Computed values

The reaction O-H* + Y(MeCp)3 → O-Y(MeCp)2* + MeCpH (Y(MeCp)3 = tris(methylcyclopentadienyl)yttrium) at a full inhibitor layer of aniline (bound by aniline + OH* → C6H6N* + H2O; 4.2 per nm²), less one molecule per cell, on amorphous HfO2 with 6.7 OH/nm² (in-plane cell area 1.19 nm², pressure of the gas 10 Pa) was studied in transition-state theory on ωB97M-V//r2SCAN+rVV10 (remark: not checked against measurements; a surface atom is drawn up, over an unknown barrier; an unconfirmed saddle; one patch of a glass that a learned potential made; with estimated vibrations), where its log10 of the net rate per site in s⁻¹, ignoring competing reactions (150 °C) equals -19.4, its log10 of the net rate per site in s⁻¹, ignoring competing reactions (250 °C) equals -16.3 and its log10 of the net rate per site in s⁻¹, ignoring competing reactions (350 °C) equals -14.2.